Calculated properties

compound  symmetry  case  method  result
NbCu2  P6/mmm  at 12 GPa  DFT (PBEsol)  density of states within about 0.2 eV of the Fermi level 0.299 states/eV per atom; mean Fermi velocity 5.457 10⁵ m/s
orthorhombic In2S2Te  #71  same cell size and shape as Lu2S2Te  revTPSS  density of states within about 0.2 eV of the Fermi level 0.157 states/eV per atom
tetragonal Cu2ZnPbSe4  #82  P = 4 GPa  r²SCAN-L  density of states within about 0.2 eV of the Fermi level 0.246 states/eV per atom
tetragonal LaPt2Cd2  #139  -  MS-PBEl  density of states within about 0.2 eV of the Fermi level 0.476 states/eV per atom
cubic LiZrCu4  #216  -  optB88-vdW  density of states within about 0.2 eV of the Fermi level 0.591 states/eV per atom
Ni2ZnSb  Fm-3m  -  DFT (PBEsol)  density of states within about 0.2 eV of the Fermi level 0.354 states/eV per atom; mean Fermi velocity 6.944 10⁵ m/s; Drude plasma energy (mean over directions) 5.780 eV; resistivity times mean free path, ρλ (mean over directions) 10.37 10⁻¹⁶ Ω m²
tetragonal InScCu2O2Te2  #99  P = 5 GPa  LAK  density of states within about 0.2 eV of the Fermi level 0.212 states/eV per atom
Ta3MoSi2  Fmm2  -  DFT-LDA  density of states within about 0.2 eV of the Fermi level 0.801 states/eV per atom
monoclinic V2Al3  #12  ε_[001] = +1%, uniaxial  DFT (PBEsol)  density of states within about 0.2 eV of the Fermi level 0.413 states/eV per atom; energy relative to the unstrained cell 0.730 meV/atom; uniaxial stress, positive in tension 1.671 GPa
In2AlNAs2  P3m1  on the lattice of In2AlNSb2  MS0  density of states within about 0.2 eV of the Fermi level 0.118 states/eV per atom
rhombohedral NbIr3Si4  #146  -  hybrid DFT (HSE06)  density of states within about 0.2 eV of the Fermi level 0.143 states/eV per atom; shear modulus (Hill average) 79.89 GPa; Young's modulus (Hill average) 207.1 GPa; elastic constant C11 300.9 GPa; elastic constant C12 108.7 GPa; elastic constant C13 113.7 GPa
tetragonal DyMn2Si2  #139  -  TM  density of states within about 0.2 eV of the Fermi level 1.020 states/eV per atom; spin polarisation near the Fermi level -58.05 %; largest spin moment on one atom 4.624 μB
tetragonal Pt2CdZn  #123  -  PBEsol+SOC  density of states within about 0.2 eV of the Fermi level 0.236 states/eV per atom; mean Fermi velocity 10.23 10⁵ m/s
orthorhombic YZrAg4  #65  -  hybrid DFT (HSE06)  density of states within about 0.2 eV of the Fermi level 0.282 states/eV per atom
hexagonal La2ZnAgGe2  #187  -  HISS  density of states within about 0.2 eV of the Fermi level 0.623 states/eV per atom
CaNiSi2  R-3m  -  DFT (r2SCAN)  density of states within about 0.2 eV of the Fermi level 0.279 states/eV per atom; mean Fermi velocity 7.121 10⁵ m/s; Drude plasma energy (mean over directions) 4.858 eV; Drude plasma energy (in the basal plane) 5.326 eV; Drude plasma energy (along c) 3.751 eV; resistivity times mean free path, ρλ (mean over directions) 16.09 10⁻¹⁶ Ω m²
tetragonal WPt2Cu  #123  -0.75% (100) biaxial strain  DFT (PBEsol)  density of states within about 0.2 eV of the Fermi level 0.452 states/eV per atom; mean Fermi velocity 5.500 10⁵ m/s; energy relative to the unstrained cell 2.253 meV/atom; mean in-plane stress, positive in tension -3.546 GPa
orthorhombic Ta5Ru  #65  -  optB88-vdW  density of states within about 0.2 eV of the Fermi level 0.813 states/eV per atom
tetragonal VSb2  #140  -1% (110) biaxial strain  WC  density of states within about 0.2 eV of the Fermi level 0.846 states/eV per atom
HfZr3C  Pm-3m  -  DFT (PBEsol)  density of states within about 0.2 eV of the Fermi level 1.115 states/eV per atom; shear modulus (Hill average) 63.49 GPa; Young's modulus (Hill average) 165.2 GPa; elastic constant C11 226.0 GPa; elastic constant C12 94.68 GPa; elastic constant C44 62.09 GPa
In2H2IBr3  P3m1  -  optB88-vdW  density of states within about 0.2 eV of the Fermi level 0.351 states/eV per atom
PdNi2Ga  P4/mmm  on the lattice of PdNi2Al  AM05+SOC  density of states within about 0.2 eV of the Fermi level 0.969 states/eV per atom; largest spin moment on one atom 0.322 μB; largest orbital moment on one atom, in size 0.023 μB
rhombohedral InB4AsSb4  #160  -  DFT (PBEsol)  density of states within about 0.2 eV of the Fermi level 0.235 states/eV per atom
orthorhombic PbSi3CGe3  #38  same cell size and shape as SnSi3CGe3  DFT (PBEsol)  density of states within about 0.2 eV of the Fermi level 0.272 states/eV per atom